Calculated properties

Within r2SCAN meta-GGA, Ag2AuF6 in P21/c is found to have an average Bader volume per Ag atom of 17.6 Å³, an average Bader volume per Au atom of 18.9 Å³ and an average Bader volume per F atom of 13.5 Å³.